Simulation summary

Formula; Case; Method; Remark; Segregation energy at the most stable site, relative to a substitutional site in bulk Al3Sc (negative = favorable segregation) [eV]
Ru substituting for Sc at the coincidence interface of Al3Sc(111) with Ti(0001); one solute atom per 0.87 nm², matched at 1:4 surface cells, rotated by 0°, Ti strained by -1.6% and -1.6%; r2SCAN meta-GGA; "not checked against measurements; an idealized interface, with no sites tried inside the Ti"; -1.51
Ru substituting for Al at the Σ3 (112)[1-10] symmetric tilt grain boundary in L1_2 Al3Sc; 1 solute atom per 1.64 nm²; RPBE; not checked against measurements; -0.14